{"compound": "α-cristobalite SiO2(101) with 4.9 single silanols per nm²", "system": "surface O atom (bonded to Si; accepting an H bond from N, accepting an H bond from O; level with the adsorbate-free surface's top heavy atom) beside reacted Zr(NEtMe)4 (turned into C12H34N4Zr (with H2 from the slab, on O)), coverage 0.61 per nm²", "method": "HSE06 ΔSCF on r2SCAN+rVV10 geometries", "remark": "its lab check passed, but had no case like this; other products may be lower", "O 1s binding energy (referenced to the vacuum level of the adsorbate-free surface, calibrated to one measured line) [eV]": 534.95, "binding energy offset of the oxygen 1s photoemission peak from the substrate's own peak [eV]": -3.00}